{"formula": "initially clean Si(100)-p(2×2) buckled-dimer surface with F at a coverage of 13.5 × 10¹⁴ cm⁻²", "case": "one impact of a neutral 75 eV Ar atom, polar angle 0°, aim offset 0.1 Å from the middle of the largest open gap between the top atoms, incoming line 1.44 Å from F (0.5 Å below top) and 0.89 Å from Si (3.5 Å below top), 0 K substrate, at the moment the projectile feels the largest force", "xc": "r²SCAN", "remark": "not checked against measurements; one trajectory, not a mean", "potential energy (relative to the slab at rest and the projectile far away) [eV]": 33.19}
{"formula": "tetragonal α-cristobalite SiO2(101) with single silanols (4.9 per square nanometre) and 2.5 added HF per square nanometre", "case": "one impact of a neutral 25 eV Ar atom, impacting along the normal, in-plane distances 1.30 Å from O (1.1 Å below the top) and 0.26 Å from Si (2.1 Å below the top), at 0 K, when the force on the projectile peaks", "xc": "RPBE on r2SCAN geometries", "remark": "not checked against measurements; one trajectory, not a mean", "potential energy (relative to the slab at rest and the projectile far away) [eV]": 14.04}
{"formula": "HfO2(-111) (monoclinic, fluorinated, 18.3 F/nm²)", "case": "one impact of a neutral 5 eV O atom, incident along the surface normal, on a trajectory passing 1.14 Å from the F atom 1.0 Å above the top and 1.30 Å from the Hf atom 0.5 Å below the top, substrate at 0 K, at the moment of maximum force on the projectile", "xc": "r²SCAN", "remark": "not checked against measurements; one trajectory, not a mean", "potential energy (relative to the slab at rest and the projectile far away) [eV]": 2.62}
{"formula": "bare Ru(0001)", "case": "one impact of a neutral 75 eV Ar atom, incident along the normal, aimed at a point 0.1 Å from the middle of the widest gap between the top atoms, on a line that passes 1.46 Å from Ru at the top and 1.58 Å from Ru at the top, slab at 0 K, at the moment of the greatest force on the projectile", "xc": "PBEsol on r2SCAN geometries", "remark": "not checked against measurements; one trajectory, not a mean", "potential energy (relative to the slab at rest and the projectile far away) [eV]": 43.66}